First-principles data

[ωB97M-V/SMD//B3LYP-D4 with no outer waters] aqueous [MoO(HPO4)(H2O)4], distorted octahedral, singlet, ligand bound by 1 phosphoryl O, protonated at phosphoryl O; ligand, in any protonation state: phosphate: WBI(Mo–O), ligand phosphoryl group = 0.49, WBI for the terminal Mo–oxo bond = 1.99, lowest Mo–O(H2O) WBI = 0.17, highest Wiberg bond index (WBI) between Mo and a coordinated water molecule = 0.39